Computed values

| compound | case | method | remark | adsorption energy before reaction (negative if bound) [eV] | reaction energy (from the separated reactants to the separated products) [eV] | reaction energy (from the separated reactants to the adsorbed products, before desorption) [eV] | desorption energy of the gaseous product [eV] |
|---|---|---|---|---|---|---|---|
| Si(100)-(2×1), with one F on each dimer atom | etch step (*Si)2(*SiF)Si• + COF2(g) → (*Si)2(*SiF)SiF + COF(g) (the dangling bond taking F from COF2), 1.18 nm² cell | r2SCAN+rVV10 | not checked against measurements | -0.43 | -0.41 | -0.79 | 0.37 |
| α-cristobalite SiO2(101) with 4.9 single silanols per nm² | reaction O-SiH2(NEt2)* + NH3 → O-SiH2(NH2)* + HNEt2 (co-reactant's ligand exchange; following O-H* + SiH2(NEt2)2 → O-SiH2(NEt2)* + HNEt2; the grafted Si is bonded to one O of the surface), 1.63 nm² cell | ωB97M-V//r2SCAN+rVV10 with a CCSD(T) cluster correction | not checked against measurements | -0.48 | 0.13 | -0.36 | 0.49 |